## In₂GaPAs₂ [I4̄m2]
PBE results
V/N: 27 Å3/atom

## zinc-blende InP [F-43m], -1% uniaxial strain along [111]
PET-OMat-S+D3(BJ) (machine-learned potential) results
strain energy: 0.868 meV atom⁻¹
uniaxial stress (+ tensile, − compressive): -1.046 GPa

## magnesium zinc oxide MgZnO₂ [P6̄m2], (0001)-plane biaxial strain: -2%
PBEsol results
relative change in the (0001) interplanar spacing: 1.921 %

## indium(I) iodide [Cmcm]
PBEsol results
isotropic shear modulus μ (Hill approximation): 11.30 GPa
Hill Young's modulus EH: 28.81 GPa
VRH Poisson's ratio: 0.275
longitudinal sound velocity vl (polycrystalline): 2.502 km s⁻¹
vt (polycrystal): 1.394 km s⁻¹